First-principles data

| Compound | Symmetry | Functional | Theoretical band gap [eV] |
|---|---|---|---|
| orthorhombic GaAlNAs | P222$_{1}$, orthorhombic | r2SCAN+rVV10 | 0.00 |